According to G0W0+BSE, MgK2ZnF6 (Fm-3m) has a binding energy of the lowest zero-momentum exciton of 2.550 eV and a n(589 nm) with excitonic effects of 1.416. At the DFT (PBEsol) level, Ga2NP (R3m) shows a unit-cell parameter a of 3.510 Å, a c-axis lattice parameter of 17.49 Å, a density ρ of 4.924 g/cm3, a ⟨d_NN⟩ of 2.064 Å, a shortest P–neighbor distance in the first coordination shell of 2.252 Å and a longest center-to-vertex distance in the P coordination polyhedron of 2.345 Å. At the DFT (PBEsol) level, iron orthotantalate (FeTaO4) (I-4m2) (-2.4% biaxial strain in the (001) plane) shows a total magnetic moment per atom of 0.00 μB/atom. At the DFT (PBEsol) level, Mg4SiGeO8 (F-43m) shows a static ε_r of 8.2.